We ran SevenNet-l3i5 (machine-learned potential) on the neutral Sn vacancy (site 1 of 2) in Hf1 O8 Sn3 (space group C2/m, no. 12) (36 atoms per supercell, pure elements as reference) and found that its E<sub>form</sub> is 11.43 eV.
We ran GGA-PBEsol on a neutral N self-interstitial in In3 N6 Sc2 Y1 (space group P3m1, no. 156) (36 atoms per supercell, pure elements as reference) and found that its E<sub>form</sub> is 2.53 eV.
We ran vdW-DF-cx on the neutral Zn vacancy (site 4 of 4) in Mg1 O3 Zn2 (space group P3m1, no. 156) (36 atoms per supercell, pure elements as reference) (remark: doubtful: it includes the strain energy of another functional's geometry) and found that its E<sub>form</sub> is 6.16 eV.
We ran PET-OMAD-S (machine-learned potential) on the neutral As vacancy in As1 Ga3 P1 Sb1 (space group Imm2, no. 44) (30 atoms per supercell, pure elements as reference) and found that its E<sub>form</sub> is 2.89 eV.
When the neutral Si vacancy (site 3 of 5) in C6 Si5 Sn1 (space group P3m1, no. 156) (36 atoms per supercell, pure elements as reference) is calculated with GGA-PBEsol (remark: doubtful: it includes the strain energy of another functional's geometry), the E<sub>form</sub> is 7.64 eV.
When the neutral Si vacancy (site 3 of 3) in Co2 Si3 Ta1 Zr2 (space group Cmc2<sub>1</sub>, no. 36) (48 atoms per supercell, pure elements as reference) is calculated with PET-OMAD-S (machine-learned potential), the E<sub>form</sub> is 3.99 eV.
We ran GGA-PBEsol on a neutral Zn vacancy in Mg3ZnS4 (space group Pm-3m) (32-atom cell, from the pure elements) and found that its E<sub>form</sub> is 2.44 eV.
When a neutral C self-interstitial in C1 Si3 (space group P3m1, no. 156) (36-atom host supercell, Si-rich regime) is calculated with DFT-LDA (remark: doubtful: it includes the strain energy of another functional's geometry), the E<sub>form</sub> is 0.00 eV.
When a neutral Al antisite on the Sc site (site 1 of 2) in Al1 N2 Sc1 (space group C2/m, no. 12) (24 atoms per supercell, pure elements as reference) is calculated with r2SCAN+D3(BJ)-ATM, the E<sub>form</sub> is 1.46 eV.
When a neutral Fe vacancy in Fe2B (space group I4/mcm) (24-atom cell, Fe-rich) is calculated with GGA-PBEsol, the E<sub>form</sub> is 2.28 eV.
We ran DFT-LDA on a neutral La antisite on the Y site in Al2 La1 O6 Y1 (space group R32, no. 155) (40 atoms per supercell, pure elements as reference) (remark: doubtful: it includes the strain energy of another functional's geometry) and found that its E<sub>form</sub> is 0.07 eV.
We ran PBE+D3(BJ) on a neutral Cu interstitial defect in Mo1 S5 Se3 W3 (space group P3m1, no. 156) (36 atoms per supercell, pure elements as reference) (remark: doubtful) and found that its E<sub>form</sub> is 1.24 eV.
When a neutral Sn-on-S antisite in shandite-type Ni3Sn2S2 (space group R-3m) (28-atom cell, from the pure elements) is calculated with MACE-MPA-0 (machine-learned potential), the E<sub>form</sub> is 1.58 eV.
We ran optB88-vdW on a neutral Al vacancy (site 1 of 3) in NiAl5 (space group Cmmm) (36-atom cell, Al-rich) (remark: doubtful: it includes the strain energy of another functional's geometry) and found that its E<sub>form</sub> is 0.16 eV.
When the neutral O vacancy (site 2 of 4) in hafnium titanate (space group C2/m, no. 12) (36 atoms per supercell, pure elements as reference) is calculated with SevenNet-0 (machine-learned potential), the E<sub>form</sub> is 5.40 eV.
We ran PET-MAD-S 1.6 (machine-learned potential) on the neutral Se vacancy (next to 3 Mo) in Mo1 S2 Se2 Ti1 (space group P3m1, no. 156) (24 atoms per supercell, pure elements as reference) (remark: doubtful: it includes the strain energy of another functional's geometry) and found that its E<sub>form</sub> is 2.84 eV.
When the neutral S vacancy (site 1 of 3) in S3 Sn2 Te1 (space group P3m1, no. 156) (24 atoms per supercell, pure elements as reference) is calculated with r2SCAN+rVV10 (remark: doubtful: it includes the strain energy of another functional's geometry), the E<sub>form</sub> is 2.03 eV.
When the neutral Sb vacancy (9-fold site) in Ga1 Hf2 Sb3 (space group P-4m2, no. 115) (24 atoms per supercell, pure elements as reference) is calculated with MACE-MPA-0 (machine-learned potential), the E<sub>form</sub> is 2.66 eV.
When the neutral Se vacancy (6-fold site) in Bi2 Se1 (space group P-3m1, no. 164) (36-atom host supercell, Se-rich regime) is calculated with MACE-MPA-0 (machine-learned potential), the E<sub>form</sub> is 1.20 eV.
When the neutral F vacancy in calcium fluoride (space group I4/mmm, no. 139) (biaxially strained by +1% in the (001) plane, supercell of 24 atoms, calcium-rich) is calculated with PBE+D4 (remark: doubtful: it includes the strain energy of another functional's geometry), the E<sub>form</sub> is 0.83 eV.
We ran DFT-LDA on a neutral Zr interstitial in ZrSSe (space group C2/m) (36-atom cell, from the pure elements) (remark: doubtful: it includes the strain energy of another functional's geometry) and found that its E<sub>form</sub> is -2.39 eV.
We ran SevenNet-0 (machine-learned potential) on a neutral O vacancy (next to 2 Al and 1 Sc) in ScAl3O6 (space group Cm) (30-atom cell, from the pure elements) and found that its E<sub>form</sub> is 7.10 eV.
We ran SevenNet-l3i5 (machine-learned potential) on a neutral P vacancy (site 4 of 4) in InAl2P3 (space group Pmm2) (24-atom cell, from the pure elements) and found that its E<sub>form</sub> is 4.17 eV.
We ran GGA-PBE on a neutral S-on-Pt antisite in PtS (space group P42/mmc) (under -0.75% of biaxial strain in the (001) plane, 32-atom cell, S-rich) (remark: doubtful: it includes the strain energy of another functional's geometry) and found that its E<sub>form</sub> is 0.80 eV.
When a neutral Be antisite on the Ti site (next to 6 Be, 2 Ga and 6 Ti) in Be2 Ga1 Ti3 (space group P-3m1, no. 164) (36 atoms per supercell, pure elements as reference) is calculated with GGA-PBE (remark: doubtful: it includes the strain energy of another functional's geometry), the E<sub>form</sub> is 0.37 eV.
When a neutral Zr interstitial in HfZr2TiO8 (space group I-4) (24-atom cell, from the pure elements) is calculated with MACE-MPA-0 (machine-learned potential), the E<sub>form</sub> is 2.03 eV.
When a neutral W self-interstitial in Mo1 Se8 Ta1 W2 (space group Pmm2, no. 25) (24 atoms per supercell, pure elements as reference) is calculated with rev-vdW-DF2 (remark: doubtful: the cells may differ in a second way, such as a distortion that only some of them made, so their differences needn't come from the stated change), the E<sub>form</sub> is 2.79 eV.
When a neutral Sb vacancy in InGa2N2Sb (space group Cm) (30-atom cell, from the pure elements) is calculated with r²SCAN (remark: doubtful: it includes the strain energy of another functional's geometry), the E<sub>form</sub> is -0.25 eV.
When a neutral Ge vacancy (site 3 of 5) in Ge5Si2C (space group P3m1) (32-atom cell, from the pure elements) is calculated with GGA-PBE (remark: doubtful: it includes the strain energy of another functional's geometry), the E<sub>form</sub> is 2.33 eV.
When a neutral Ge antisite on the Se site in Ge2 S1 Se1 (space group Pmn2<sub>1</sub>, no. 31) (32 atoms per supercell, pure elements as reference) is calculated with rev-vdW-DF2, the E<sub>form</sub> is 1.99 eV.
We ran GGA-PBEsol on a neutral Cu interstitial in monoclinic LaTaO4 (space group P21/c) (24-atom cell, from the pure elements) (remark: doubtful: it includes the strain energy of another functional's geometry) and found that its E<sub>form</sub> is 3.09 eV.
When a neutral O interstitial defect in Al1 N4 Sc3 (space group Pm-3m, no. 221) (32 atoms per supercell, pure elements as reference) is calculated with vdW-DF-cx (remark: doubtful: it includes the strain energy of another functional's geometry), the E<sub>form</sub> is 1.14 eV.